DFT results

We ran HSE06 + spin-orbit coupling on the In<sub>0.0625</sub>Ga<sub>0.9375</sub>As<sub>0.8125</sub>Sb<sub>0.1875</sub>/GaAsSb (81.25% Sb) heterojunction (substrate: InP(001)) and found that its E<sub>c</sub>(second layer) - E<sub>c</sub>(first layer) is 0.475 eV, its E<sub>v</sub>(first layer) - E<sub>v</sub>(second layer) is -0.410 eV, its theoretical band gap of the first layer is 0.565 eV and its theoretical band gap of the second layer is 0.630 eV. When tetragonal NbP(101) deposited on cubic GaSb(110) is calculated with r²SCAN+rVV10, the shortest nearest-neighbor distance across the interface is 2.39 Å and the interface dipole is 0.37 eV. When HfO<sub>2</sub> with a crystalline AlTc metal gate is calculated with r²SCAN (remark: a learned potential made the glass; this method failed its lab check), the effective workfunction Φ<sub>eff</sub> is 3.977 eV. When a Rh<sub>2</sub>Sn contact to GaAs(001) is calculated with r²SCAN with HSE06 band edges (remark: this method failed its lab check), the Schottky barrier Φ<sub>n</sub> is 0.74 eV and the Schottky barrier Φ<sub>p</sub> is 0.49 eV. We ran r²SCAN on a Hf<sub>5</sub>Ge<sub>3</sub> contact to ZnSe(001) and found that its areal energy density of the interface is 0.29 J/m2. When Al<sub>2</sub>O<sub>3</sub> with a crystalline TaC metal gate, with 4.5 interfacial O atoms per nm² is calculated with r²SCAN with HSE06 band edges (remark: a learned potential made the glass; doubtful), the Schottky barrier Φ<sub>p</sub> is 2.377 eV. When cubic CaSe(100) deposited on tetragonal ZrO<sub>2</sub>(001) is calculated with r²SCAN+rVV10, the work of separation W<sub>sep</sub> is 0.49 J/m2, the shortest nearest-neighbor distance across the interface is 2.54 Å and the interface dipole is -0.37 eV. When hexagonal Sr(0001) deposited on fcc Th(111) is calculated with r²SCAN+rVV10, the work of separation W<sub>sep</sub> is 1.21 J/m2, the shortest nearest-neighbor distance across the interface is 3.56 Å and the contact potential difference is -0.76 eV.